First-principles data

Within SCAN, a neutral vacancy on the As sublattice (V$_{As}$) in ordered AlAs$_{0.5}$Sb$_{0.5}$ (space group R3m, #160) (pure-element reservoirs, 28-atom supercell) (remark: doubtful: it includes the strain energy of another functional's geometry) is found to have a defect formation energy of 4.38 eV.